bare W(110), reaction HfCl4 → HfCl4* (between the inhibitors) at a full inhibitor layer of (dimethylamino)trimethylsilane (bound by SiMe3(NMe2) → SiC5H14N* + ½ H2; 2.0 per nm²), 1.48 nm² cell by optB88-vdW//r2SCAN+rVV10 (remark: not checked against measurements; the inhibitors move aside, over an unknown barrier; the top may be a constrained point on the way into the layer) => energy of the transition state with respect to the separated reactants -0.03 eV, surface reaction barrier starting from the adsorbed state 0.48 eV
one Ir atom on free-standing pristine monolayer 1H-NbS2 by r2SCAN+rVV10 on rev-vdW-DF2 geometries (remark: not checked against measurements; a trap on the path costs more to leave; noisy, as this method makes the sheet falsely magnetic) => energy barrier for passing through the monolayer from the landing site 2.21 eV
wurtzite AlN with Mg on 25% of the cation sites and Ta on 12.5% of the cation sites, (0001) film at +2% biaxial strain, one quasi-random Al30Mg12Ta6N48 cell, lowest unconstrained path found for polarization reversal in 48 formula units by HSE06 on r2SCAN+rVV10 geometries (remark: not checked against measurements) => ferroelectric switching barrier 51.0 meV per formula unit
H-covered Si(001)-2×1 with rebonded SB steps, reaction Si3H8(g) + H* → SiH3* + Si2H6(g) (exchange with a surface group; the molecule's Si atom gives one of its own H atoms to the leaving group, and takes the surface's) at a surface Si atom that is rebonded to a step, 4.73 nm² cell by transition-state theory on ωB97M-V//r2SCAN+rVV10 with a CCSD(T) cluster correction (remark: not checked against measurements; a lower path may exist) => log10 of the rate coefficient in s⁻¹ for crossing the barrier out of the adsorbed state at 800 °C 3.2, log10 of the rate coefficient in s⁻¹ for crossing the barrier out of the adsorbed state at 1000 °C 4.7
gaseous TiCp(NH2)2⁺, singlet, cation of: diamido(cyclopentadienyl)titanium by ωB97X-D3(BJ) => min. Ti-C distance (centre to ligand) 2.296 angstrom, center-to-ligand d_max(Ti–C) 2.322 angstrom, centre-to-ligand Ti–N distance 1.849 angstrom, angle at Ti between the Cp ring center and N 120 deg, bond angle ∠(N–Ti–N) 117 deg
polar orthorhombic (Pca21) HfO2, (011) film at -1% biaxial strain, uniform polarization reversal with oxygen crossing the cation planes, through Pbcm by r²SCAN (remark: the same calculation in r2SCAN+rVV10 missed its lab check; real films switch at far lower fields) => intrinsic coercive field from max. dE/dP along the path, forward switching 18.8 MV/cm, intrinsic coercive field from max. dE/dP along the path, backward switching 18.8 MV/cm
amorphous Al₂O₃ with 7.2 OH groups/nm², surface O atom (bonded to H, and to S of the adsorbate; accepting an H bond from O, donating an H bond to O; 0.1 Å below the adsorbate-free surface's top heavy atom) beside reacted atomic S (turned into HOS (with OH from the slab, on Al)), surface concentration Γ = 0.90 nm⁻² by PBEsol ΔSCF on r2SCAN+rVV10 geometries (remark: its lab check passed, but had no case like this; one small patch, and a learned potential made the glass; the surface is metastable, as it has a lower form; other products may be lower) => O 1s binding energy (referenced to the vacuum level of the adsorbate-free surface, calibrated to one measured line) 537.71 eV, E_B(O 1s) − E_B(substrate O 1s) 1.66 eV
second transition state in the aqueous cleavage of the Si-O bond of SiF3-OSi(OH)3 (a cluster model of SiO2) by HF with acetic acid, 3 further explicit waters, etchant at 1 mol/L, its parts already together, associative path; at this point: Si-O forms by ωB97M-V/SMD//B3LYP-D4 => WBI of the Si–O bond to the leaving group 0.64, net atomic charge of the silicon centre from intrinsic atomic orbitals 2.04 e, intrinsic atomic orbital (IAO) charge of the departing oxygen -1.02 e, Wiberg index of the developing Si···O bond 0.08
CH₃C(O)O* + O* → CH₂C(O)O* + OH* step on the (211) surface of Rh by harmonic transition-state theory on RPBE//rev-vdW-DF2 => log10 of the forward reaction rate per site in s⁻¹ at unit coverages and 200 °C -9.5, log10 of the forward reaction rate per site in s⁻¹ at unit coverages and 300 °C -5.8, log10 of the forward reaction rate per site in s⁻¹ at unit coverages and 400 °C -3.2, log10 of the reverse rate constant in s⁻¹ at 300 °C, per site at unit coverages 2.1
F on O's site in amorphous In-Ga-Zn oxide (In:Ga:Zn = 2:1:1), Fermi level at the conduction band minimum, against ½F2 and ½O2 by HSE06 (remark: a learned potential made the glass; not checked against measurements; some sites trap no further electrons) => site-to-site standard deviation of the formation energy in charge state +1 0.39 eV
non-crystalline InGaZnO₄ formed by cooling at 3 kelvin per picosecond, O atom (bonded to 2 In, 1 Ga and 1 Zn; 3.07 Å from the defect) at an O vacancy holding two H (charge 0; as two H on metals; the missing O was bonded to 2 In and 1 Ga; nearest metals Ga at 1.9 Å, In at 2.0 Å, In at 2.5 Å, Zn at 3.1 Å and Ga at 3.4 Å) by LAK on r2SCAN geometries (remark: such values missed their lab check; a learned potential made the glass) => ¹⁷O QCC (C_Q) -1.80 MHz
aqueous In-O scission with OH⁻ as the etching species (In(OH)₂(H₂O)-OIn(OH)₂(H₂O) cluster for In₂O₃), hydrolysis reaction, 3 additional explicit waters, etchant concentration 1 mol/L by ωB97M-V/SMD//B3LYP-D4 (remark: this method missed its lab check; the metal has fewer neighbors than in many solids, so may react far more easily than its film; the metal may hold too few waters; ωB97M-V's barriers on metals are below measured ones; forms with a further bridge, which can be much lower, were left out) => activation free energy at 25 °C (largest rise from the reactants or any earlier minimum) 26.7 kJ/mol, log10(k_Eyring/s⁻¹) per bond at 25 °C with 1 mol/L etchant 8.1
vacancy-compensated Y-doped Hf₀.₅Zr₀.₅O₂ (monoclinic, P21/c) with 6.25% Y on cation sites and 1.56% vacancies on O sites, film constrained in plane to the (111) net of the polar phase, biaxially strained by +2%, own lowest-energy orientation, alloy modeled by one Hf₁₅Zr₁₅Y₂O₆₃ SQS by r2SCAN+rVV10 (remark: not checked against measurements) => mean static relative permittivity at constant strain 19.3, static relative permittivity perpendicular to the film plane, strain held fixed, long axis inclined about 55° and twofold axis about 55° to the normal, the normal within the obtuse monoclinic angle 19.8, average ion-clamped dielectric constant ε_∞ 4.78, minimum principal value of the static relative permittivity tensor at fixed strain 16.6, intermediate principal static dielectric constant at constant strain 20.3, largest principal static relative permittivity ε^S 20.8
SiOCH, modeled as methylated amorphous SiO₂ with 2.8 Si-CH₃ and 1.4 OH per nm², reaction [C8H18O3P]* + Ru(tmm)(CO)3 → [C8H18O3P]Ru(tmm)(CO)2* + CO (Ru(tmm)(CO)3 = tricarbonyl(trimethylenemethane)ruthenium) at a full inhibitor layer of octylphosphonic acid (bound by OctPO3H2 + OH* → PC8H18O3* + H2O; 0.7 per nm²), 1.45 nm² supercell, gas pressure 10 Pa by transition-state theory on rev-vdW-DF2//r2SCAN+rVV10 (remark: not checked against measurements; an unconfirmed saddle; one patch of a glass that a learned potential made; the separated products may be too high; the slab may have a lower form; with estimated vibrations) => base-10 logarithm of the per-site net rate in s⁻¹ at 150 °C, assuming no competing reactions -17.7, base-10 logarithm of the per-site net rate in s⁻¹ at 250 °C, assuming no competing reactions -14.4, base-10 logarithm of the per-site net rate in s⁻¹ at 350 °C, assuming no competing reactions -12.2
amorphous InGaZnO_x (In/Ga/Zn molar ratio 2/3/1), O atom (bonded to 1 In and 2 Ga; to 1 In and 3 Ga without the defect; 3.30 Å from the defect) at interstitial H (charge -1; as a hydroxyl; nearest metals Zn at 2.5 Å, Ga at 2.5 Å, Ga at 2.6 Å, Ga at 2.8 Å and Ga at 3.2 Å) by HSE06 on r2SCAN geometries (remark: such values missed their lab check; a learned potential made the glass; metals trap two of the electrons, and in HSE06 such forms are almost never as stable as charge +1) => ¹⁷O QCC (C_Q) 5.34 MHz
bare RuO₂(110) surface, reaction H2 → H* + H*, 1.18 nm² supercell by r2SCAN+rVV10 (remark: r2SCAN+rVV10's magnetism here may be an artefact) => QTAIM charge of the reacting Ru atom at the transition state 1.68 e, QTAIM charge of the reacting O atom at the transition state -0.91 e